Formula  Case  Theory  Remark  Signed offset of the mobile cation above the layer's midplane at s = 0.26 Å [angstrom]  Signed offset of the mobile cation above the layer's midplane at s = 0.52 Å [angstrom]  Signed offset of the mobile cation above the layer's midplane at s = 0.78 Å [angstrom]  Signed offset of the mobile cation above the layer's midplane at s = 1.02 Å [angstrom]  Signed offset of the mobile cation above the layer's midplane at s = 1.3 Å [angstrom]
a CuInP2S6-type monolayer of CuAlP2S6  uniform polarization reversal at fixed lattice, starting with the dipole pointing up, s is the path length over all atoms  r²SCAN+rVV10  not checked against measurements  1.00  0.75  0.50  0.27  0.00